Calculated properties

r2SCAN ΔSCF on r2SCAN+rVV10 geometries predicts that a surface Hf atom (bonded to 6 O, and to F of the adsorbate; 3.0 Å below the adsorbate-free surface's top heavy atom) beside reacted HF (split into F (on Hf) and H (on O)) on amorphous HfO₂ with a surface OH density of 6.7 nm⁻² (adsorption density 0.84 nm⁻²) (remark: its lab check passed, but had no case like this; one small patch, and a learned potential made the glass; other products may be lower; less sure for a transition metal in a compound) has a Hf 4f7/2 binding energy shift relative to the substrate peak of 0.60 eV, a Hf 4f7/2 initial-state shift vs. the substrate line of 0.38 eV and a ΔBE_final(Hf 4f7/2) vs. substrate peak of 0.22 eV.

r2SCAN ΔSCF on r2SCAN+rVV10 geometries gives a Hf atom (in a molecule with no bond to the surface; bonded to 2 Cl and 10 C) of intact adsorbed HfCp2Cl2 on amorphous SiO₂ with a surface OH density of 4.1 nm⁻² (adsorption density 0.69 nm⁻²) (remark: not checked against measurements; one small patch, and a learned potential made the glass; the surface is metastable, as it has a lower form; less sure for a transition metal in a compound) a core-level Hf 4f7/2 binding-energy shift (relative to Hf bonded to 2 Cl and 10 C in gaseous HfCp2Cl2) of -0.25 eV, an initial-state part of the Hf 4f7/2 shift (relative to Hf bonded to 2 Cl and 10 C in gaseous HfCp2Cl2) of 0.35 eV and a final-state (screening) part of the Hf 4f7/2 shift (relative to Hf bonded to 2 Cl and 10 C in gaseous HfCp2Cl2) of -0.60 eV.